Computed values

perovskite-structured SrTiO₃, (111) film clamped to the lattice of SrRuO3, space group Cc, pseudocubic axes a ≤ b ≤ c by r2SCAN+rVV10 (remark: this method missed its lab check; functionals disagree on whether it's polar; the cell is polar, so this may be a frozen ferroelectric's response; r2SCAN+rVV10 missed a lab check of how strain shifts anatase's soft mode; omits the quantum motion that keeps real SrTiO3 non-polar) → frequency of the a-polarised soft phonon 31 cm-1, soft-mode frequency along the b axis 32 cm-1, soft TO mode frequency for E ∥ c 32 cm-1, ratio of the soft-mode dielectric strength to the ionic permittivity along a 0.23, fraction of the b-axis ionic permittivity due to the soft mode 0.21, ratio of the soft-mode dielectric strength to the ionic permittivity along c 0.21
perovskite (SrZrO₃)_8 containing 2 substitutional Ba at Sr positions, one quasirandom cell at its zero-stress lattice parameters, P21/m space group, pseudocubic axes ordered a ≤ b ≤ c by r2SCAN+rVV10 (remark: this method missed its lab check) → frequency of the a-polarised soft phonon 118 cm-1, soft-mode frequency along the b axis 125 cm-1, soft TO mode frequency for E ∥ c 150 cm-1, ratio of the soft-mode dielectric strength to the ionic permittivity along a 0.17, fraction of the b-axis ionic permittivity due to the soft mode 0.12, ratio of the soft-mode dielectric strength to the ionic permittivity along c 0.15
(Dy, F) co-doped anatase TiO₂ (1 Dy_Ti + 1 F_O in 8 f.u.), lowest in energy of the configurations sampled, Cm structure relaxed to zero stress, undistorted anatase axes a ≤ b by LDA (remark: the same calculation in r2SCAN+rVV10 missed its lab check; the anatase cell is probably only metastable; the cell is polar, so this may be a frozen ferroelectric's response) → frequency of the a-polarised soft phonon 270 cm-1, soft-mode frequency along the b axis 50 cm-1, soft TO mode frequency for E ∥ c 355 cm-1, ratio of the soft-mode dielectric strength to the ionic permittivity along a 0.34, fraction of the b-axis ionic permittivity due to the soft mode 0.19, ratio of the soft-mode dielectric strength to the ionic permittivity along c 0.26
perovskite-structured PbTiO₃, (001) epilayer, 0% equibiaxial strain, Amm2, pseudocubic axes chosen so that a ≤ b by PBEsol (remark: the same calculation in r2SCAN+rVV10 missed its lab check; the cell is polar, so this may be a frozen ferroelectric's response; r2SCAN+rVV10 missed a lab check of how strain shifts anatase's soft mode) → frequency of the a-polarised soft phonon 40 cm-1, soft-mode frequency along the b axis 40 cm-1, soft TO mode frequency for E ∥ c 56 cm-1, ratio of the soft-mode dielectric strength to the ionic permittivity along a 0.90, fraction of the b-axis ionic permittivity due to the soft mode 0.90, ratio of the soft-mode dielectric strength to the ionic permittivity along c 0.85